Mn6O7F5 (space group Cm) / HSE06 / max. abs. magnetic moment per Mn atom (within atomic spheres) 3.34 μ_B
monoclinic AgCd2WO6 (space group C2/m) / HSE06 / max. abs. magnetic moment per Ag atom (within atomic spheres) 0.49 μ_B / max. abs. magnetic moment per O atom (within atomic spheres) 0.10 μ_B
BaCoTaO5 (space group C2/c) / HSE06 / max. abs. magnetic moment per Co atom (within atomic spheres) 2.94 μ_B / max. abs. magnetic moment per O atom (within atomic spheres) 0.18 μ_B
NiRhRuO6 (space group P-31c) / HSE06 / max. abs. magnetic moment per Ni atom (within atomic spheres) 1.69 μ_B / max. abs. magnetic moment per Ru atom (within atomic spheres) 1.45 μ_B / max. abs. magnetic moment per Rh atom (within atomic spheres) 0.69 μ_B / max. abs. magnetic moment per O atom (within atomic spheres) 0.35 μ_B
monoclinic MoO(OH) (space group P2_1/m) / HSE06 / max. abs. magnetic moment per Mo atom (within atomic spheres) 1.71 μ_B
PdF2-type NiF2 (space group Pa-3) / HSE06 / max. abs. magnetic moment per Ni atom (within atomic spheres) 1.77 μ_B [experiment: NiF2 (rutile, P42/mnm): ordered moment 2 μB (for Ni)]
monoclinic LiCeO2 (space group P2_1/c) / HSE06 / max. abs. magnetic moment per Ce atom (within atomic spheres) 0.93 μ_B
triclinic Rb(O2)F2 (space group P-1) / HSE06 / max. abs. magnetic moment per O atom (within atomic spheres) 0.32 μ_B